Calculated properties

| Formula | Space group | Theory | Remark | Result |
|---|---|---|---|---|
| orthorhombic Fe2CoAl | No. 71 | DFT-r2SCAN | - | compression modulus 158 GPa |
| SrMg2Si2 | P21/m | DFT-r2SCAN | - | principal EFG component V_zz at the Sr site 3.26 ×10²¹ V/m²; (V_xx − V_yy)/V_zz at the Sr site 0.03; magnitude of the Sr quadrupole coupling constant 24.1 MHz; highest pure quadrupole resonance frequency of strontium 4.01 MHz |
| rhombohedral Sr3Cu2 | No. 148 | DFT-r2SCAN | metallic, and in good metals electrons carry most of the heat | ratio of bulk modulus to shear modulus 1.94; speed of sound (longitudinal) 3.08 km/s; sound velocity v_T (shear mode) 1.70 km/s; mean sound velocity v_m 1.90 km/s; Debye temperature 175 K; minimum lattice thermal conductivity 0.35 W/m·K |
| rhombohedral SrGa2As2 | No. 166 | r²SCAN+rVV10 | - | Sr-4d N(E_F) per eV per Sr atom 0.00; Ga-4s N(E_F) per eV per Ga atom 0.001; Ga-4p N(E_F) per eV per Ga atom 0.00; As-4s N(E_F) per eV per As atom 0.00; As-4p N(E_F) per eV per As atom 0.002 |
| monoclinic AgScW2O8 | No. 15 | DFT-r2SCAN | - | O 2p orbital occupancy per atom 4.9; occupied O 2p band centre relative to the VBM -3.68 eV |
| monoclinic Y6Bi2SbSe3 | No. 12 | r²SCAN+rVV10 | - | Y-4d N(E_F) per eV per Y atom 0.65; Bi-6s N(E_F) per eV per Bi atom 0.005; Bi-6p N(E_F) per eV per Bi atom 0.14; Sb-5s N(E_F) per eV per Sb atom 0.005; Sb-5p N(E_F) per eV per Sb atom 0.11; Se-4p N(E_F) per eV per Se atom 0.061 |
| monoclinic La4SnAsSe2 | No. 10 | r²SCAN+rVV10 | - | CIELAB lightness L* 62; a* coordinate in CIELAB color space 0.00; colour coordinate b* -3; C* value in CIELAB color space 3 |
| monoclinic barium bismuthate | No. 12 | DFT-r2SCAN | - | average Bader charge of Ba 1.60 e; average Bader charge of Bi 2.25 e; average Bader charge of O -1.28 e |
| monoclinic Ti6Nb3Zn | No. 11 | DFT-r2SCAN | - | calculated band gap 0.0 eV |
| Ti4MoCo3 | P4/mmm | DFT-r2SCAN | - | volume 14 A^3/atom |
| triclinic KMnCl3·2H2O | No. 2 | r²SCAN+U | - | average Bader volume of K 21.6 Å3; average Bader volume of Mn 10.9 Å3; average Bader volume of O 18.0 Å3; average Bader volume of H 2.2 Å3; average Bader volume of Cl 32.8 Å3 |
| orthorhombic MgCuAl | No. 74 | DFT-r2SCAN | - | electronic density of states at the Fermi level N(E_F) 0.20 per eV per atom |